DFT results

4H-SiC (P63mc), Mg on Si's site next to interstitial C, 4H polytype, charge +1, spin 1/2, on the quasi-cubic site of Si, about Cs symmetry, nucleus: C with 3 C at 1.52 to 1.66 Å and 1 Mg at 1.91 Å, part of the defect and with the most spin by PBEsol on HSE06 geometries → isotropic ¹³C hyperfine coupling constant 136 MHz, dipolar ¹³C hyperfine coupling constant T (A∥ = a_iso + 2T) 45.8 MHz, atomic spin population (Voronoi partitioning) 0.430 electrons
carbon (Fd-3m, no. 227), S at a substitutional site adjacent to S at a substitutional site, charge +1, spin 1/2, about C2h symmetry, nucleus: C with 4 C at 1.52 to 1.56 Å, 2.91 Å from the atom with the most spin, mean of 4 alike by DD-PBE0 on HSE06 geometries → isotropic ¹³C hyperfine coupling constant 11.6 MHz, dipolar ¹³C hyperfine coupling constant T (A∥ = a_iso + 2T) 0.49 MHz, atomic spin population (Voronoi partitioning) 0.003 electrons